WMoF6 [P4/mmm], element: Mo / r2SCAN+U+V / average linear-response Hubbard U (r2SCAN) 4.40 eV / r2SCAN linear-response inter-site V averaged over the ligands 1.70 eV
hexagonal MnTe, element: Mn / r2SCAN+U+V / average linear-response Hubbard U (r2SCAN) 4.64 eV / r2SCAN linear-response inter-site V averaged over the ligands 0.12 eV
Co2SnSe3S [Cm], element: Co / r2SCAN+U+V / average linear-response Hubbard U (r2SCAN) 5.80 eV / r2SCAN linear-response inter-site V averaged over the ligands 0.35 eV
CuMn2F6 [P21/c], element: Mn / r2SCAN+U+V / average linear-response Hubbard U (r2SCAN) 5.31 eV / r2SCAN linear-response inter-site V averaged over the ligands 1.26 eV
Fe<sub>2</sub>Na<sub>3</sub>O<sub>6</sub> [C2], element: Fe / r2SCAN+U+V / average linear-response Hubbard U (r2SCAN) 6.86 eV / r2SCAN linear-response inter-site V averaged over the ligands 1.29 eV
TiVF6 [P312], element: V / r2SCAN+U+V / average linear-response Hubbard U (r2SCAN) 6.67 eV / r2SCAN linear-response inter-site V averaged over the ligands 1.63 eV
CrMnSe<sub>3</sub>V [Cc], element: Cr / r2SCAN+U+V / average linear-response Hubbard U (r2SCAN) 5.78 eV / r2SCAN linear-response inter-site V averaged over the ligands 0.23 eV
FeF3 [P6/mmm], element: Fe / r2SCAN+U+V / average linear-response Hubbard U (r2SCAN) 5.07 eV / r2SCAN linear-response inter-site V averaged over the ligands 1.37 eV